DFT results

- NdFeNi4 (P-6m2), 4 GPa: DFT (PBEsol) change in volume -2.658 %
- WMoS2Te2 (P3m1), 2 GPa: rev-vdW-DF2 change in volume -3.962 %
- PdAu6AgIn2 (P3m1), at 2 GPa: DFT (PBE) change in volume -1.964 %
- 1T-PtSe2, 0.5 GPa: PBE+D3(BJ) change in volume -0.815 %